DFT results

polar orthorhombic Hf0.5Zr0.5O2 (space group 29) with cation-site Al at 6.25% and compensating O vacancies on 1.56% of the O sublattice, epitaxial constraint: polar phase (111), biaxial strain +3%, orientation of lowest energy for this phase, 1 SQS, Hf15Zr15Al2O63 by r²SCAN+rVV10 (remark: not checked against measurements; the best-oriented polar phase is strongly distorted) => theoretical bandgap energy (counting any defect levels) 4.04 eV